DFT-HSE06 gives near-interface N_O in an a-Al2O3/a-InGaZn4O7 stack (at a depth of 0.3 Å in amorphous Al2O3 from interface 1) (remark: one site in one model; the glass itself may hold the carrier; includes a wider rearrangement of the stack; an unsure charge correction; this method missed its lab check) an E(+5/+4) − E_V, with E_V of amorphous InGaZn4O7 of 0.83 eV.